Rh on Si's site in 4H-SiC (P63mc) (4H polytype, charge -2, spin 3/2, on the hexagonal site of Si, about C3v symmetry, nucleus: C with 3 Si at 1.82 Å and 1 Rh at 2.07 Å, 2.07 Å from the atom with the most spin, mean of 3 alike) was studied in DD-PBE0 on HSE06 geometries, where its ¹³C Fermi contact term a equals 2.84 MHz, its b(¹³C) (where A∥ = a + 2b) equals 4.14 MHz and its integrated spin magnetization in the atom's Voronoi volume equals 0.187 electrons.

Within r²SCAN on HSE06 geometries, Ag on C's site in C (Fd-3m) (charge +1, spin 1, about C3v symmetry, nucleus: C with 4 C at 1.53 to 1.55 Å, 2.29 Å from the atom with the most spin, mean of 3 alike) (remark: in a test radical the isotropic part was over 25% off the all-electron value) is found to have a ¹³C Fermi contact term a of 13.3 MHz and a b(¹³C) (where A∥ = a + 2b) of 1.87 MHz.